Computed values

r2SCAN meta-GGA run on Fe₂Co₂B (P4/nmm) finished: energy of formation = -0.01 eV per atom
r2SCAN+U run on Al₂Ti₃O₅ (C2/m) finished: energy of formation = -2.49 eV per atom
r2SCAN meta-GGA run on MgFe2O4 (I-43d) finished: energy of formation = -1.84 eV per atom [measured: MgFe2O4 (magnesioferrite, Fd-3m): formation enthalpy = -2.1135 eV/atom (298.15 K)]
r2SCAN+rVV10 run on Bi2ZnZrO6 (P21/c) finished: energy of formation = -2.10 eV per atom
r2SCAN meta-GGA run on SrAl3Ge2 (P-3m1) finished: energy of formation = -0.23 eV per atom
r2SCAN+rVV10 run on Mo₃PN₄ (R3m) finished: energy of formation = -0.63 eV per atom
r2SCAN+U run on FeSi2O6 (C2) finished: energy of formation = -2.35 eV per atom
r2SCAN meta-GGA run on Cr₂Cu₅Ga₃ (P2₁/m) finished: energy of formation = -0.09 eV per atom